Calculations on B substituting for Si in alpha-cristobalite SiO2 (P43212) (25% B) with DFT (PBEsol) yield a net spin moment of the cell of 1 μB and a largest spin moment on one atom of 0.147 μB.
Calculations on a neutral silicon-site vacancy (6-fold site) in ordered Ge$_{1.5}$Si$_{1.5}$N$_{4}$ (Imm2, no. 44) (28-atom cell, chemical potentials of the pure elements) with DFT (PBEsol) (remark: doubtful: it includes the strain energy of another functional's geometry) yield a defect formation energy of 8.87 eV.